{"compound": "Si2CN4", "space_group": "Aea2", "method": "PET-OMat-S (machine-learned potential)", "E_f [eV per atom]": -0.7}
{"compound": "orthorhombic TiSe (titanium monoselenide)", "space_group": "Pnma, orthorhombic", "method": "DFT (r2SCAN)", "remark": "doubtful: it includes the strain energy of another functional's geometry", "E_f [eV per atom]": -1.3, "expt.": "TiSe (phase not stated): formation enthalpy -222 kJ/mol (298.15 K, provisional value, uncertainty 42 kJ/mol, phase homogeneity range uncertain, calorimetry)"}
{"compound": "GaVC2", "space_group": "P63mc", "method": "PET-MAD-S 1.6 (machine-learned potential)", "E_f [eV per atom]": 0.3}
{"compound": "monoclinic ordered In0.6Al0.2Ga0.2N", "space_group": "Cm, monoclinic", "method": "DFT (LDA)", "remark": "doubtful: it includes the strain energy of another functional's geometry", "E_f [eV per atom]": -0.5}
{"compound": "rhombohedral SnSb2Se2Te2", "space_group": "R3m, rhombohedral", "system": "atomically thin sheet, 1 ML", "method": "PET-OMat-S+D3(BJ) (machine-learned potential)", "E_f [eV per atom]": -0.2}
{"compound": "MoReS4", "space_group": "Cm", "system": "sheet, 1 layer", "method": "DFT-PBE", "remark": "doubtful: it includes the strain energy of another functional's geometry", "E_f [eV per atom]": -0.6}
{"compound": "trigonal SnP (tin monophosphide)", "space_group": "P-3m1, trigonal", "method": "BLYP", "remark": "doubtful: it includes the strain energy of another functional's geometry", "E_f [eV per atom]": 0.0}
{"compound": "monoclinic yttrium gallium aluminum nitride (YGa2AlN4)", "space_group": "Pm, monoclinic", "method": "PET-MAD-S 1.6+D3(BJ) (machine-learned potential)", "E_f [eV per atom]": -1.1}
{"compound": "SnSi3C2Ge2", "space_group": "R3m", "method": "DFT-PBE", "E_f [eV per atom]": 0.4}
{"compound": "tetragonal SnSi2Ge3", "space_group": "I-4m2, tetragonal", "method": "PET-OMAD-S (machine-learned potential)", "E_f [eV per atom]": 0.1}
{"compound": "tetragonal ScTaFeCo intermetallic", "space_group": "P4mm, tetragonal", "method": "DFT-PBE", "E_f [eV per atom]": -0.3}
{"compound": "monoclinic hafnium vanadium selenide (HfVSe4)", "space_group": "P2/m, monoclinic", "method": "DFT-PBE", "remark": "doubtful: it includes the strain energy of another functional's geometry", "E_f [eV per atom]": -0.9}
{"compound": "trigonal Sn3SeTe2", "space_group": "P-3m1, trigonal", "method": "DFT (LDA)", "remark": "doubtful: it includes the strain energy of another functional's geometry", "E_f [eV per atom]": -0.3}
{"compound": "Mo4GaSe8", "space_group": "F-43m", "method": "SevenNet-l3i5 (machine-learned potential)", "E_f [eV per atom]": -0.6}
{"compound": "SnSi4", "space_group": "C2/m", "method": "DFT-PBEsol", "E_f [eV per atom]": 0.1}
{"compound": "monoclinic Ti3Co2NiSiGe2", "space_group": "Pm, monoclinic", "method": "DFT-PBE", "E_f [eV per atom]": -0.7}